calcium platinum boride (CaPt2B) in P6_222, hexagonal | r2SCAN | CIELAB lightness 78 | CIE 1976 a* coordinate 0.00 | colour coordinate b* 5 | chroma C* 5